aminated monoclinic HfO2(001), with 3.8 bridging NH2 and 3.8 bridging OH per nm², surface N atom (bonded to 3 H and Hf; donating an H bond to O; 0.9 Å above the adsorbate-free surface's top heavy atom) beside reacted acetylacetone (enol) (split into C5H7O2 (on Hf) and H (on N)), coverage 0.95 per nm² by r2SCAN+rVV10 (remark: the surface is metastable, as it has a lower form; other products may be lower) -> shortest N–H bond length 1.01 Å, length of the longest nitrogen–hydrogen bond 1.02 Å, N–Hf bond length 2.42 Å, hydrogen-bond distance from the donated H to the O acceptor 2.15 Å
stepped Cu(100) with a single Cu adatom and a close-packed step having Zn at every second edge position by r2SCAN+rVV10 (remark: this method missed its lab check on metal adatoms; the added element's arrangement is assumed) -> adsorption energy at the base of the step, with respect to an isolated atom (negative means binding) -3.846 eV
beta-silicon carbide, interstitial titanium atom, charge +4, no free-carrier scattering by HSE06 (partly with r2SCAN force constants) + T-matrix and Boltzmann transport (remark: the same calculation in r2SCAN missed its lab check on dopants that give free carriers; the defect's scattering is probably a little low; may not be converged in the phonon mesh; from a small supercell, whose images affect the defect strongly) -> critical defect concentration for a 10% drop in κL at 300 K 3.7e+18 cm^-3, critical defect concentration for a 50% drop in κL at 300 K 6.4e+19 cm^-3
α-aluminum by PBEsol + Boltzmann transport -> resistivity due to electron-phonon scattering at 295 K 2.34 μΩ-cm, resistivity due to electron-phonon scattering at 373 K 3.07 μΩ-cm, resistivity due to electron-phonon scattering at 673 K 5.75 μΩ-cm
(100)-(2×1) Si0.5Ge0.5 with one Cl on each dimer atom, etch step (*Si)GeCl3 + *Si-Cl → *Si-*Si + GeCl4(g), where the two that stay were already bonded before the step (GeCl4 leaving, with a neighbour's Cl; once the site has reacted with 2 Cl2), at a site where one Ge atom starts bonded to Cl at 2.17, Cl at 2.17, Cl at 2.17, Si at 2.52 Å, 1.22 nm² cell by HSE06-D3(BJ)//r2SCAN+rVV10 (remark: r2SCAN+rVV10 missed its lab check on desorption; includes the strain of a crowded layer; one random arrangement of the alloy) -> ΔE_rxn (to separated products) 0.49 eV, energy of the desorbed gaseous product relative to its adsorbed state 0.47 eV
rock salt titanium nitride, titanium-site tungsten by r2SCAN meta-GGA (remark: not checked against measurements) -> diagonal component of the isotropic elastic dipole tensor, P11 = P22 = P33 (positive for lattice expansion) 2.0 eV
gaseous Ir(dmae)2, name: bis(2-dimethylaminoethoxo)iridium by ωB97X-D3(BJ) -> Ir Hirshfeld charge 0.09 e, Hirshfeld charge on each 2-dimethylaminoethoxo ligand -0.04 e, Hirshfeld atomic spin population of iridium 0.77, Hirshfeld spin population on each 2-dimethylaminoethoxo ligand 0.12
the gas-phase ion-pair formation e⁻ + TiCp(NH2) → TiCp⁺ + NH2⁻ + e⁻ by PBE0-D3(BJ)//ωB97X-D3(BJ) (remark: not checked against measurements) -> Eth (thermochemical, 0 K) 9.10 eV
B-substituted Si3Ge (P-4m2, 3.12% of Ge atoms replaced, dopant density 3.8×10²⁰ cm⁻³), ordered alloy, periodic array of neutral dopants, at the undoped r2SCAN lattice, no spin-orbit coupling by r2SCAN meta-GGA (remark: the same calculation in HSE06 missed its lab check) -> optical (conductivity) effective mass of holes in the c direction (undoped host, RBA, same carrier density) 0.322 m_0, m_opt,⊥c of the pristine host under rigid-band hole doping to the same carrier concentration 0.325 m_0
low-cristobalite SiO2 (101) facet terminated by single silanols at 4.9/nm², surface O atom (bonded to H and Si, and to Al of the adsorbate; 0.1 Å below the adsorbate-free surface's top heavy atom) beside the adsorbed product of the step O-H* + AlMe2(OiPr) → O-AlMe(OiPr)* + CH4, coverage 0.61 per nm² by r2SCAN+rVV10 (remark: the product may have lower forms) -> O–H bond length 0.97 Å, O–Si bond length 1.69 Å, bond length between surface O and adsorbate Al 1.99 Å
an isolated pair of neutral Sc atoms, lowest electronic state found, the interaction energy over the bare nuclei's repulsion by scalar-relativistic r2SCAN (remark: not checked against measurements) -> φ(r = 1.1 Å) 0.00876, φ(r = 1.2 Å) 0.00624, φ(r = 1.3 Å) 0.00436, φ(r = 1.4 Å) 0.00295, φ(r = 1.5 Å) 0.00192, φ(r = 1.6 Å) 0.00117
solid Li2(diglyme)(hfac)2(H2O), molecular crystal, space group P-1, 2 formula units per primitive cell, an ordered model of a disordered crystal by rev-vdW-DF2 -> average length of the Li–O bonds 2.039 Å, minimum intermolecular O–H distance 1.80 Å, minimum intermolecular C–H distance 2.67 Å, minimum intermolecular F–H distance 2.39 Å, minimum intermolecular O–Li distance 3.57 Å
SiH3OCH(CH2N(CH3)2)(CH3) fragment on Ni–Si-terminated NiSi (111) by r2SCAN+rVV10//rev-vdW-DF2 (remark: the same calculation in rev-vdW-DF2 missed its lab check on binding energies; some starts fell apart, so it may be short-lived) -> Gibbs adsorption energy within the harmonic approximation at 200 °C and 10 Pa 0.11 eV, Gibbs adsorption energy within the harmonic approximation at 300 °C and 10 Pa 0.39 eV, Gibbs adsorption energy within the harmonic approximation at 400 °C and 10 Pa 0.67 eV
substitutional O2 on the Se site in freestanding single-layer 1T-ZrSe2 by rev-vdW-DF2 (remark: depends on the cell's size; the same atoms are lower as another defect; not checked against measurements) -> neutral defect formation energy referenced to O2 gas and solid Se -4.82 eV
wurtzite GaN in P63mc, Li on Ga's site next to interstitial H, charge -1, C3v symmetry, local vibrational mode: the 2nd highest of 6, a bend or wag of H across its bond to N, 2-fold degenerate by r2SCAN meta-GGA -> change in harmonic vibrational wavenumber on substituting ⁶Li for ⁷Li in the defect 4.3 1/cm
Si(110)/SiO2 interface, Si dangling bond (backed by three Si, a centre of the Pb family) near the interface, 0.8 Å into the Si from interface 2, total charge 0, reaction: Si• + H2 → Si-H + H by r2SCAN + transition-state theory with a kT/h prefactor (remark: one path at one site in one model; the released atom ends up bonded, not free; the same calculation in HSE06 missed its lab check) -> log10(k_forward [s⁻¹]), ZPE included, at 125 °C 1.8, log10(k_forward [s⁻¹]), ZPE included, at 400 °C 6.6, decadic logarithm of the ZPVE-corrected rate constant of the reverse reaction in s⁻¹ at 125 °C 10.7, decadic logarithm of the ZPVE-corrected rate constant of the reverse reaction in s⁻¹ at 400 °C 11.8